According to r2SCAN, neutral antisite Sn on the Si sublattice (SnSi) (next to 1 Si and 3 Sn) in SnSi2 (P3m1) (24-atom cell, Si-rich) (remark: doubtful: it includes the strain energy of another functional's geometry) has a formation enthalpy of -0.1 eV.
According to PET-OMat-S+D3(BJ) (machine-learned potential), InGaSe2 (C2/m) (remark: without LO-TO splitting) has a highest phonon wavenumber at q = 0 (without LO–TO splitting) of 253 cm⁻¹.
At the AM05 level, Mn substituting for Co in fluorite-type CoSi2 (Fm-3m) (1 in 8) shows a D(E) averaged from about 0.4 eV below to about 0.4 eV above EF of 0.438 states/eV per atom, a spin polarization near EF of -6.29 %, a total spin moment per cell of 1.538 Bohr magnetons and a maximum site-projected spin moment of 1.173 Bohr magnetons.
At the PBE+D3(BJ) level, a two-dimensional structure of 2H β-GaSe (3 layers) shows a directional harmonic mean hole mass ⟨1/mh*⟩⁻¹ of 2.203 m_0.